* orthorhombic Sc₄AlInN₆ [Pmmm], (1,1) superlattice: PBE m_h* (harmonic average over directions) 0.440 m_e
* tetragonal ordered BaTe₀.₅Se₀.₅ [P4/mmm], (1,1) superlattice: PBEsol m_h* (harmonic average over directions) 0.367 m_e